Calculated properties

- catangasite (Ca₃Ga₃Si₂TaO₁₄): rSCAN (remark: doubtful: it includes the strain energy of another functional's geometry) ΔEf -2.95 eV atom⁻¹
- HgBe₄S₂Te₃ (space group R3m): r2SCAN-L (remark: doubtful: it includes the strain energy of another functional's geometry) ΔEf -0.45 eV atom⁻¹
- Co2PtNi2Al5 (space group Amm2): PET-OMat-S (machine-learned potential) ΔEf -0.67 eV atom⁻¹
- CsErO₂ (space group R-3m): PBEsol ΔEf -2.59 eV atom⁻¹
- Ag₂ZnBr₄ (space group Aem2): PBEsol ΔEf -0.63 eV atom⁻¹
- Ag₂TiS₃ (space group Cc): PBEsol ΔEf -0.63 eV atom⁻¹
- NaGaS₂ (space group I-42d): PBEsol ΔEf -0.96 eV atom⁻¹
- LiCdInTe₂Se (space group P1), P1 ordered phase, 56% dissimilar pairs: PET-OMAD-S (machine-learned potential) ΔEf -0.58 eV atom⁻¹
- LaY4 (space group I4/m): r²SCAN ΔEf 0.05 eV atom⁻¹
- In4NP2As (space group Pmm2): r2SCAN+D4 (remark: doubtful: it includes the strain energy of another functional's geometry) ΔEf -0.23 eV atom⁻¹
- Ni₃Ag₂Cu₂ (space group C2/m): LDA (remark: doubtful: it includes the strain energy of another functional's geometry) ΔEf 0.17 eV atom⁻¹
- SrPbSi (space group Pnma): PBEsol ΔEf -0.25 eV atom⁻¹
- Ti₆C₅S (space group C2/m): SevenNet-0 (machine-learned potential) ΔEf -1.04 eV atom⁻¹
- LiCu₇O₄ (space group C2/m): PBEsol ΔEf -0.57 eV atom⁻¹
- LaZnSi (space group P-6m2): SCAN+rVV10 ΔEf -0.71 eV atom⁻¹
- HgVS₂ (space group Pmc2₁), ferromagnetic: HSE06+D3(BJ) (remark: doubtful: it includes the strain energy of another functional's geometry) ΔEf -0.85 eV atom⁻¹